amorphous oxide with a metal composition of In:Ga:Zn = 3:2:1, O atom (bonded to 3 In and 1 Zn; 3.87 Å from the defect) at an O vacancy (charge 0; the missing O was bonded to 3 In and 1 Ga; nearest metals In at 1.4 Å, Ga at 2.1 Å, In at 2.3 Å, In at 2.6 Å and Zn at 3.3 Å); HSE06 on r2SCAN geometries (remark: such values missed their lab check; a learned potential made the glass; it may ionize in a larger cell); quadrupole coupling C_Q of ¹⁷O 4.09 MHz
a-InGaZnO4 at a low density of 4.75 g/cm³, O atom (bonded to 1 Ga and 2 Zn at 1.83 to 1.93 Å), pristine, quenched model 5; HSE06 on r2SCAN geometries (remark: such values missed their lab check; a learned potential made the glass); quadrupole coupling C_Q of ¹⁷O 4.75 MHz